{"compound": "B2 PdCu", "system": "As_Pd, 1 in every 16 substituted", "method": "HISS", "remark": "doubtful", "DOS within ~0.4 eV of EF [states/eV per atom]": 0.185}
{"compound": "monoclinic ordered Sc0.5In0.5N", "space_group": "C2/c", "method": "r²SCAN", "a-axis length [angstrom]": 11.23, "b [angstrom]": 6.464, "lattice constant c [angstrom]": 5.610}
{"compound": "monoclinic Co5Pt7", "space_group": "Cm", "system": "Ni_Co (site 4 of 5), 1 in every 15 substituted", "method": "PET-OMat-S (machine-learned potential)", "energy of substitution [eV]": 0.1}
{"compound": "trigonal CdZn3Se2Te2", "space_group": "P3m1", "system": "Hg_Cd, 1 in every 4 substituted", "method": "r²SCANh", "calculated maximum bandgap in the neighbourhood of the Fermi energy [eV]": 0.843, "calculated energy of the lowest unoccupied state relative to the highest occupied state [eV]": 0.843}